Calculations on a surface Zr atom (bonded to 7 O; 2.0 Å below the surface's top heavy atom; one of 6 alike) of hydroxyl-covered monoclinic ZrO2(-111) with a bridging OH density of 4.5 × 10¹⁴ cm⁻² with r²SCAN ΔSCF on r²SCAN+rVV10 geometries (remark: its lab check passed, but had no case like this; its calibration, in a metal, may not carry over; less sure for a transition metal in a compound) yield a Zr 3d5/2 binding energy (referenced to the vacuum level, calibrated to one measured line) of 186.24 eV.